Calculated properties

## clean W(110), one impact of a neutral 25 eV Ne atom, normally incident, aimed 0.87 Å from a top-layer W atom and 0.84 Å from one 2.1 Å deep, substrate temperature 0 K, depths relative to the highest substrate atom, negative above it
r2SCAN molecular dynamics results
remark: one trajectory, not a mean
increase in potential energy at t = 0.8 fs: -0.02 eV
increase in potential energy at t = 5 fs: 0.02 eV
increase in potential energy at t = 9.3 fs: 0.33 eV
increase in potential energy at t = 13.5 fs: 2.06 eV
increase in potential energy at t = 18.3 fs: 13.62 eV
increase in potential energy at t = 20.5 fs: 17.43 eV

## initially bare Mo(110), then modified (added Cl: 1.2 per nm²), recoil ejection of MoCl from the surface, kick along the outward normal to the group MoCl as a whole with ligands that it shared with its neighbours, which has 10 Mo-Mo and 2 Cl-Mo bonds to the surface and whose Mo lies 1.92 Å below the highest atom, 0.84 nm² cell at 0 K, one trajectory after a recoil of 9.083 eV
r2SCAN molecular dynamics results
increase in potential energy at t = 15.28 fs: 1.09 eV
increase in potential energy at t = 31.53 fs: 2.59 eV
increase in potential energy at t = 46.52 fs: 3.74 eV
increase in potential energy at t = 66.53 fs: 4.84 eV
increase in potential energy at t = 90.99 fs: 5.85 eV
increase in potential energy at t = 116.7 fs: 6.86 eV